{"compound": "monoclinic Cd2Ge2AsP3", "space_group": "C2", "method": "DFT (r2SCAN)", "formation energy from the elements [eV per atom]": -0.2}
{"compound": "LiAuGa2Te4", "space_group": "I-42m", "system": "temperature: 600, bands: hse06, doping: 19", "method": "Boltzmann transport with scattering in proportion to the density of states (r2SCAN's bands fitted to HSE06's, with spin-orbit coupling)", "Seebeck coefficient at 600 K and an electron concentration of 10¹⁹ cm⁻³ (scattering rate proportional to the DOS) [μV/K]": -217, "p-type Seebeck coefficient S (10¹⁹ cm⁻³, 600 K, DOS-proportional scattering) [μV/K]": 196}